Calculated properties

Formula	Symmetry	System	Theory	Largest host-atom relaxation distance [angstrom]
MgNi$_{6}$Ga$_{8}$	R-3	neutral Ni$_{\mathrm{i}}$, 30-atom cell	r²SCAN	0.131
stillwellite-type BaBAsO$_{5}$	-	neutral B$_{\mathrm{i}}$, 24-atom cell	HSE	2.445
Ti$_{2}$AlN	R3m	neutral Al$_{\mathrm{i}}$, 28-atom cell	r²SCAN	1.441
Mo$_{7}$Ag	C2/m	neutral Mo$_{\mathrm{Ag}}$, 32-atom cell	r²SCAN	0.062
MgAgZn$_{2}$Se$_{4}$	I-42m	neutral Ar$_{\mathrm{i}}$, 32-atom cell	r²SCAN	2.232
Al$_{3}$N$_{2}$As	P3m1	neutral Al$_{\mathrm{i}}$, 48-atom cell	r²SCAN	2.212
In$_{6}$PAs$_{5}$	R3	neutral Cu$_{\mathrm{i}}$, 24-atom cell	r²SCAN	0.087
NaSO$_{2}$Br	P2$_{1}$/m	neutral S$_{\mathrm{Br}}$, 30-atom cell	GGA-PBEsol	0.605